DFT results

HSE06 with spin-orbit coupling gives Cd3TeSe2 [Fdd2] an excess of the least direct gap over the band gap by HSE06 with spin-orbit coupling of 0.00 eV and a narrowing of HSE06's band gap by spin-orbit coupling of 0.19 eV.
HSE06 with spin-orbit coupling predicts that Cu2MgGeTe4 [I-42m, no. 121] has an excess of the least direct gap over the band gap by HSE06 with spin-orbit coupling of 0.05 eV and a narrowing of HSE06's band gap by spin-orbit coupling of 0.21 eV.
HSE06 with spin-orbit coupling predicts that CuGa4As3Te2 [I-4m2, no. 119] has an excess of the least direct gap over the band gap by HSE06 with spin-orbit coupling of 0.00 eV and a narrowing of HSE06's band gap by spin-orbit coupling of 0.17 eV.
HSE06 with spin-orbit coupling gives CuZn2AlTe4 [I-42m, no. 121] an excess of the least direct gap over the band gap by HSE06 with spin-orbit coupling of 0.00 eV and a narrowing of HSE06's band gap by spin-orbit coupling of 0.25 eV.
HSE06 with spin-orbit coupling predicts that SrCd2As2 [Pnma, no. 62] has an excess of the least direct gap over the band gap by HSE06 with spin-orbit coupling of 0.00 eV and a narrowing of HSE06's band gap by spin-orbit coupling of 0.06 eV.
HSE06 with spin-orbit coupling gives Mg2HgSe3 [Cc, no. 9] an excess of the least direct gap over the band gap by HSE06 with spin-orbit coupling of 0.00 eV and a narrowing of HSE06's band gap by spin-orbit coupling of 0.11 eV.
HSE06 with spin-orbit coupling gives lead dioxide [P4/nmm, no. 129] an excess of the least direct gap over the band gap by HSE06 with spin-orbit coupling of 0.00 eV and a narrowing of HSE06's band gap by spin-orbit coupling of 0.01 eV.
HSE06 with spin-orbit coupling gives Al2SnTe4 [I422, no. 97] an excess of the least direct gap over the band gap by HSE06 with spin-orbit coupling of 0.11 eV and a narrowing of HSE06's band gap by spin-orbit coupling of 0.27 eV.
HSE06 with spin-orbit coupling gives YBiSe3 [R3m] an excess of the least direct gap over the band gap by HSE06 with spin-orbit coupling of 0.00 eV and a narrowing of HSE06's band gap by spin-orbit coupling of 0.85 eV.
HSE06 with spin-orbit coupling predicts that Zn3Al2Ge3As8 [I-43m, no. 217] has an excess of the least direct gap over the band gap by HSE06 with spin-orbit coupling of 0.00 eV and a narrowing of HSE06's band gap by spin-orbit coupling of 0.10 eV.
HSE06 with spin-orbit coupling gives NaInTe2 [R-3m, no. 166] an excess of the least direct gap over the band gap by HSE06 with spin-orbit coupling of 0.37 eV and a narrowing of HSE06's band gap by spin-orbit coupling of 0.18 eV.
HSE06 with spin-orbit coupling predicts that Na5In4I9 [I4/mmm, no. 139] has an excess of the least direct gap over the band gap by HSE06 with spin-orbit coupling of 0.05 eV and a narrowing of HSE06's band gap by spin-orbit coupling of 0.07 eV.
HSE06 with spin-orbit coupling gives Cu2MgSiTe4 [Pmn21, no. 31] an excess of the least direct gap over the band gap by HSE06 with spin-orbit coupling of 0.19 eV and a narrowing of HSE06's band gap by spin-orbit coupling of 0.21 eV.
HSE06 with spin-orbit coupling predicts that Cu3AuI4 [P-43m, no. 215] has an excess of the least direct gap over the band gap by HSE06 with spin-orbit coupling of 0.00 eV and a narrowing of HSE06's band gap by spin-orbit coupling of 0.23 eV.
HSE06 with spin-orbit coupling predicts that BiScS3 [Fddd, no. 70] has an excess of the least direct gap over the band gap by HSE06 with spin-orbit coupling of 0.09 eV and a narrowing of HSE06's band gap by spin-orbit coupling of 0.59 eV.
HSE06 with spin-orbit coupling predicts that spinel ZnSc2Se4 has an excess of the least direct gap over the band gap by HSE06 with spin-orbit coupling of 0.00 eV and a narrowing of HSE06's band gap by spin-orbit coupling of 0.16 eV.
HSE06 with spin-orbit coupling gives BaPbSeBrF [P4/nmm] an excess of the least direct gap over the band gap by HSE06 with spin-orbit coupling of 0.03 eV.
HSE06 with spin-orbit coupling predicts that CuHgBeAlTe4 [I-4, no. 82] has an excess of the least direct gap over the band gap by HSE06 with spin-orbit coupling of 0.05 eV and a narrowing of HSE06's band gap by spin-orbit coupling of 0.24 eV.
HSE06 with spin-orbit coupling predicts that Li3AlSb2 [Cmce, no. 64] has an excess of the least direct gap over the band gap by HSE06 with spin-orbit coupling of 0.00 eV and a narrowing of HSE06's band gap by spin-orbit coupling of 0.21 eV.
HSE06 with spin-orbit coupling gives Be2PoTe [P3m1] an excess of the least direct gap over the band gap by HSE06 with spin-orbit coupling of 0.23 eV and a narrowing of HSE06's band gap by spin-orbit coupling of 0.75 eV.
HSE06 with spin-orbit coupling predicts that chalcopyrite copper indium sulfide [I-42d, no. 122] has an excess of the least direct gap over the band gap by HSE06 with spin-orbit coupling of 0.00 eV and a narrowing of HSE06's band gap by spin-orbit coupling of 0.01 eV.
HSE06 with spin-orbit coupling predicts that B4AsP3 [Pmn21, no. 31] has an excess of the least direct gap over the band gap by HSE06 with spin-orbit coupling of 0.16 eV and a narrowing of HSE06's band gap by spin-orbit coupling of 0.02 eV.
HSE06 with spin-orbit coupling predicts that K2Cu3AlTe4 [C222, no. 21] has an excess of the least direct gap over the band gap by HSE06 with spin-orbit coupling of 0.06 eV and a narrowing of HSE06's band gap by spin-orbit coupling of 0.20 eV.
HSE06 with spin-orbit coupling predicts that PbSiC2 [I-42d, no. 122] has an excess of the least direct gap over the band gap by HSE06 with spin-orbit coupling of 0.00 eV and a narrowing of HSE06's band gap by spin-orbit coupling of -0.01 eV.